Calculated properties

According to DFT (r2SCAN), the (131) surface of Ca3Au2Bi2 (Cmmm) has a specific surface energy of 0.59 J/m^2. At the DFT (r2SCAN) level, MgGe(BO₃)₂ (#148) shows a net spin moment of 0.00 Bohr magnetons per atom. At the r²SCAN+rVV10 level, Ag₃NSeO₃ (#161) shows a shear elastic modulus of 11 GPa and a Young's modulus of 31 GPa. According to hybrid DFT (HSE06), LaNb₃O₉ (#12) has an ε_inf of 4.89, a wavenumber of the lowest optical phonon at the Γ point of -67 1/cm and a highest phonon frequency at Γ with the non-analytical term correction of 995 1/cm. According to AMSET without the carriers' screening of phonons (r²SCAN's bands fitted to HSE06's, with spin-orbit coupling), Cu2MgGeTe4 (I-42m) has a μe (AMSET, 300 K) of 503 cm²/Vs, a (S²σ)_max (n-type, T = 300 K, AMSET) of 20.3 μW/(cm K²), a thermoelectric power from AMSET for 10¹⁹ electrons/cm³ at room temperature of -233 μV K⁻¹, a peak n-type ZT at room temperature with an assumed lattice thermal conductivity of 0.48, a second-best-axis μn at room temperature computed with AMSET of 523 cm²/Vs and a 1/τ_POP (electrons, pure crystal, 300 K) of 8.4 per ps. According to r²SCAN, from the optical spectrum, Co₂Si₃ (#116) has a free-carrier plasma energy of 3.53 eV. According to hybrid DFT (HSE06), KZn4P3 (R-3m) has a computed band-gap energy of 1.20 eV. At the G0W0 from r²SCAN level, ScHf (P-6m2) shows a hot-electron lifetime at 2 eV (G0W0) of 4.06 fs, a single-shot GW inelastic MFP of excited electrons at 2 eV of 1.1 nm, a single-shot GW inelastic MFP of excited electrons at 5 eV of 0.3 nm, an inelastic lifetime τ of 2 eV holes in the G0W0 approximation of 1.9 fs and a hot-hole inelastic mean free path λh at 2 eV from one-shot GW of 0.9 nm. According to r²SCAN+DMFT at 600 K with no U on the anions, paramagnetic, from the conductivity under 0.5 eV, Ba₂Ni₃N₂ (#41) has a DMFT plasma frequency from the optical conductivity below 0.5 eV of 2.49 eV. At the DFT (r2SCAN) level, KSnSb (#186) (temperature: 600, doping: 19) shows a complexity factor at 600 K under 10¹⁹ cm⁻³ electron doping of 7.3, an n-type PF_best/PF_worst at 600 K and the optimal doping for the best axis of 2.6, a p-type complexity factor Nv*K* at 600 K and p = 10¹⁹ cm⁻³ of 1.3 and a p-type PF_best/PF_worst at 600 K and the optimal doping for the best axis of 4.5. At the Meep, on r²SCAN+rVV10 level, Li3Mg2Sn3 (C2/m) shows a polarization extinction ratio (PER) of the wire grid at 193 nm of 2.8 dB and a TM transmittance of the wire-grid polarizer at 193 nm of 27 %. According to hybrid DFT (HSE06), Na₂Se₂ (#194) has a computed minimum vertical gap between the valence and conduction bands of 1.42 eV. At the r²SCAN+U level, MgNiO2 (P4/mmm) shows a bulk modulus of 189 GPa. According to DFT (r2SCAN), Li₂SnGeS₄ (#121) has a computed band-gap energy of 2.07 eV. At the r²SCAN, with HSE06's ε∞ level, Mg5NiO6 (C2/m) shows a highest phonon frequency at Γ with the non-analytical term correction of 705 1/cm. At the DFT (r2SCAN) level, a CuGaSeS(110) slab (#9) shows a specific surface energy of 0.50 J/m^2. According to linear response in r²SCAN, Sr3Mg7Ga4 (C2/m) has a total EPC strength of 0.39. According to r²SCAN+rVV10, TlSe-type TlInTe₂ has a static dielectric constant ε0 of 30.1. At the PBEsol, with the gap widened to HSE06's level, MgCd₃Se₄ (#215) shows an ion-clamped dielectric constant (Eg increased to the HSE06 value) of 5.7 and a total (electronic + ionic) dielectric constant with the gap shifted to that of HSE06 of 9.0. At the DFT (r2SCAN) level, Pd₆Ag₂S (#225) shows a net spin moment of 0.00 Bohr magnetons per atom. At the rev-vdW-DF2 level, HoSeF (#62) shows an average volume per atom of 21.1 Å³/atom. At the Boltzmann equation in r²SCAN level, Cd₂AsI (#122) (temperature: 300) shows an average lattice thermal conductivity at room temperature from the Boltzmann transport equation with r2SCAN of 0.60 W/m·K, a 300 K lattice thermal conductivity (LTC) in the lowest-κ direction from r2SCAN Boltzmann transport calculations of 0.59 W/m·K, an anisotropy factor κ_lat(max)/κ_lat(min) at room temperature from the BTE with the r2SCAN meta-GGA of 1.05, a r2SCAN BTE mode-averaged phonon linewidth normalized by frequency at room temperature of 7.10 % and a fractional contribution of intermode tunnelling to κph at room temperature from the phonon Boltzmann equation in r2SCAN of 20.00 %. According to strained cells' levels (r²SCAN, without spin-orbit coupling), Pb2Ti4O9F2 (C2/m) has a hole deformation potential of 0.5 eV. According to DFT (r2SCAN), BaP₃ (#12) has a heat of formation of -0.84 eV/atom.